First-principles data

crystal & space group & functional & remark & result \\
\hline
Ca2CoWO6 & R3 & r2SCAN+U & - & Néel temperature TN 20 K; mean-field estimate of the ordering temperature 25 K; ΘCW -29 K; magnon band width 4.7 meV; maximum magnon velocity 3.2 km/s \\
Cs4PbGe3Cl12 & Im-3m & HSE06 hybrid DFT & - & calculated Eg (with SOC) 1.11 eV \\
Li2(NH3)8Te2 & P-1 & HSE06 hybrid DFT & - & calculated band gap 2.39 eV \\
CaCu3V4O12 & R-3 & r2SCAN+U & - & bulk modulus B 226 GPa \\
MnPtAuZn & P4mm & r2SCAN meta-GGA & - & avg. Bader vol. (Mn) 10.8 Å³; avg. Bader vol. (Pt) 19.1 Å³; avg. Bader vol. (Au) 19.9 Å³; avg. Bader vol. (Zn) 11.0 Å³ \\
K4Pu3ZrS8 & R-3m & r2SCAN+rVV10 & - & net spin moment 1.00 Bohr magnetons per atom \\
MnNi15Ge4 & P4/mmm & r2SCAN meta-GGA & - & saturation magnetisation μ_0M_s 0.39 T; Fermi-level spin polarization -53 % \\
Ti8V2Ir & C2/m & r2SCAN meta-GGA & - & calculated band gap 0.00 eV \\
Li2PbGeBr6 & R3 & r2SCAN+rVV10 & - & avg. Bader vol. (Li) 3.9 Å³; avg. Bader vol. (Pb) 26.1 Å³; avg. Bader vol. (Ge) 19.1 Å³; avg. Bader vol. (Br) 37.3 Å³ \\
CuAlSnSe4 & Imma & r2SCAN meta-GGA & - & closest Cu–Se contact distance 2.43 Å; closest Al–Se contact distance 2.59 Å; closest Sn–Se contact distance 2.69 Å \\
β-tellurium monoiodide & - & r2SCAN+rVV10 & - & second-order elastic constant C46 -1.3 GPa \\
Ti2FePd9 & P4/mmm & r2SCAN meta-GGA & - & avg. Bader vol. (Ti) 9.5 Å³; avg. Bader vol. (Fe) 11.1 Å³; avg. Bader vol. (Pd) 16.2 Å³ \\
ZrTi4In3 & P4/mmm & r2SCAN meta-GGA & - & bulk modulus B 97 GPa \\
AlGePo & R-3m & r2SCAN+rVV10 & - & volume 29.6 Å3/atom \\
Ag6Ga5 & C2/m & r2SCAN meta-GGA & - & E_f 0.09 eV/atom \\
Ca8Au2Sn & C2/m & r2SCAN meta-GGA & - & avg. Bader vol. (Ca) 19.3 Å³; avg. Bader vol. (Au) 63.4 Å³; avg. Bader vol. (Sn) 70.4 Å³ \\
Tl2Ta2O7 & Fd-3m & r2SCAN meta-GGA & - & thallium 6s density of states at the Fermi energy per eV per thallium atom 0.10; thallium 6p density of states at the Fermi energy per eV per thallium atom 0.001; tantalum 5d density of states at the Fermi energy per eV per tantalum atom 0.010; oxygen 2p density of states at the Fermi energy per eV per oxygen atom 0.025 \\
CrIrI6 & C2 & r2SCAN+U+rVV10 & - & net spin moment 0.38 Bohr magnetons per atom \\
Hf4ZnAlC2 & P-6m2 & r2SCAN meta-GGA & - & unscreened plasma frequency 4.19 eV; square root of the mean-square Fermi velocity 5.33 ×10⁵ m/s; ρλ 15.9 ×10⁻¹⁶ Ω m²; ħω_p,min 1.87 eV; maximum plasma frequency 4.96 eV; ρ × λ (best axis) 11.6 ×10⁻¹⁶ Ω m² \\
MgGa2TeO6 & C2/c & r2SCAN meta-GGA & - & energy separation between the two highest valence bands 0.00 eV \\
MgCuAl & Imma & r2SCAN meta-GGA & - & electric field gradient Vzz at Mg 0.34 ×10²¹ V/m²; electric field gradient asymmetry η at the magnesium nucleus 0.92; magnitude of the Mg quadrupole coupling constant 1.65 MHz; frequency of the uppermost Mg NQR line 0.442 MHz; electric field gradient Vzz at Cu -2.69 ×10²¹ V/m²; electric field gradient asymmetry η at the copper nucleus 0.19 \\
BaCdGaF7 & C2/c & r2SCAN meta-GGA & - & closest Ga–F contact distance 1.87 Å; closest Cd–F contact distance 2.16 Å; closest Ba–F contact distance 2.64 Å \\
LaSc2MgPt2 & P-3m1 & r2SCAN meta-GGA & - & real dielectric function ε1(633 nm) -2.2; imaginary part of the dielectric function at 633 nm 17 \\
Ba4Ag5Au2 & P2/m & r2SCAN meta-GGA & - & spectral extent of optical hyperbolicity 0.00 eV; average interband ε₂ between 800 and 2500 nm 29 \\
BaCuZn & P63/mmc & r2SCAN meta-GGA & - & DOS(EF) 0.69 per eV per atom \\
Bi2P4O13 & C2/c & r2SCAN+SOC & - & valence-band spin splitting Δv 0.00 meV; linear-in-k valence-band spin-splitting parameter 0.00 eV Å; SOC-induced conduction-band spin splitting 0.00 meV; conduction-band spin-splitting coefficient α 0.00 eV Å \\
EuBN2 & R-3c & r2SCAN meta-GGA & - & real dielectric function ε1(633 nm) 2.3; imaginary part of the dielectric function at 633 nm 2.4 \\
La8YMg2 & C2/m & r2SCAN meta-GGA & - & volume 35.8 Å3/atom \\
MgAuO2 & P-1 & r2SCAN meta-GGA & - & avg. Bader vol. (Mg) 5.0 Å³; avg. Bader vol. (Au) 18.7 Å³; avg. Bader vol. (O) 13.0 Å³ \\
NaCaCuF6 & P-31c & r2SCAN meta-GGA & - & CBM effective mass 18.00 m_e \\
Ce3AlC & Pm-3m & r2SCAN meta-GGA & - & avg. Bader vol. (Ce) 23.6 Å³; avg. Bader vol. (Al) 38.1 Å³; avg. Bader vol. (C) 15.1 Å³ \\
Y8CuSe4S3 & R-3m & r2SCAN meta-GGA & metallic, and in good metals electrons carry most of the heat & K/μ 1.84; compressional wave velocity 5.08 km/s; transverse elastic wave velocity vt 2.85 km/s; average elastic wave velocity vm 3.18 km/s; Debye temperature TD 333 K; κph,min 0.74 W m⁻¹ K⁻¹ \\